Calculated properties

When HfAuAl [#216] ((001) biaxial strain, ε = -0.5%) is calculated with PET-OMAD-S (machine-learned potential), the ΔE vs. the undeformed cell is 0.684 meV/atom and the mean in-plane stress σ_∥ (positive = tensile) is -1.066 GPa.